Simulation summary

Within DFT-r2SCAN, ThCr2Si2-type TbIr2Si2 (remark: metallic, and in good metals electrons carry most of the heat) is found to have an electronic thermal conductivity from the Wiedemann–Franz law at 300 K of 39 W/mK, a B/G ratio of 1.63, a vl of 5.32 km/s, a transverse sound velocity of 3.09 km/s, an average elastic wave velocity vm of 3.43 km/s, a Debye temp. of 402 K and a κ_min of 0.99 W/mK.

Ca3Ir2B [C2/c] was studied in DFT-r2SCAN, where its ρλ along the worst axis equals 46.8 ×10⁻¹⁶ Ω m².

SrSnO3 [Cmcm] was studied in DFT-r2SCAN, where its average Bader charge of Sr equals 1.60 e, its average Bader charge of Sn equals 2.50 e and its average Bader charge of O equals -1.37 e.

Within r²SCAN+rVV10, C14H12Ag2N8S2 [Aea2] is found to have an electron DOS mass mde of 4.7 mₑ, a conduction band effective density of states Nc at 300 K of 2.5e+20 cm⁻³, an energy separation between the two lowest conduction bands of 0.07 eV, an effective hole mass of 3.1 mₑ, a hole DOS mass mdh of 4.2 mₑ and an effective density of states at the valence band edge at 300 K of 2.2e+20 cm⁻³.